DFT results

When La migration by the vacancy mechanism in Nb2N (space group P-31m) (on Nb's site, paired with a vacancy of Nb, rich limits set by the pure elements or spontaneous vacancies, ignoring other compounds) is calculated with r²SCAN (remark: this method missed its lab check; diffusion in real samples may be far faster), the activation energy for diffusion including vacancy formation in the niobium-rich limit is 5.69 eV and the activation energy for diffusion including vacancy formation in the nitrogen-rich limit is 4.11 eV. When vacancy-assisted Sc migration in hexagonal niobium disilicide (NbSi2) (space group P6222, no. 180) (Nb sublattice, paired with V_Nb, rich limits at the elemental references or the onset of spontaneous vacancy formation, other compounds not considered) is calculated with optB86b-vdW on r2SCAN geometries (remark: the same calculation in r2SCAN missed its lab check; an upper bound; diffusion in real samples may be far faster), the activation energy for diffusion including vacancy formation in the niobium-rich limit is 8.38 eV and the activation energy for diffusion including vacancy formation in the silicon-rich limit is 6.78 eV. When vacancy-assisted Zr migration in orthorhombic titanium disilicide (TiSi2) (space group Cmcm, no. 63) (on the Ti site, paired with a V_Ti, axes a < c < b, rich limits from the pure elements or spontaneous vacancy formation, competing phases ignored) is calculated with PBEsol on r2SCAN geometries (remark: the same calculation in r2SCAN missed its lab check; an upper bound; diffusion in real samples may be far faster), the activation energy for diffusion including vacancy formation in the titanium-rich limit is 8.60 eV and the activation energy for diffusion including vacancy formation in the silicon-rich limit is 6.59 eV. We ran optB86b-vdW on r2SCAN geometries on vacancy-assisted Sb migration in hexagonal osmium (Os) (space group P63/mmc, no. 194) (substituting for Os, as a complex with a vacant Os site) (remark: the same calculation in r2SCAN missed its lab check on differences between solutes) and found that its activation energy of diffusion with equilibrium vacancies is 5.70 eV and its Q at fixed vacancy concentration is 2.39 eV. When In migration by the vacancy mechanism in PtAl2 (space group Fm-3m) (on Al's site, paired with a vacancy of Al, rich limits set by the pure elements or spontaneous vacancies, ignoring other compounds) is calculated with r²SCAN (remark: this method missed its lab check; diffusion in real samples may be far faster), the activation energy for diffusion including vacancy formation in the platinum-rich limit is 1.84 eV and the activation energy for diffusion including vacancy formation in the aluminum-rich limit is 3.29 eV.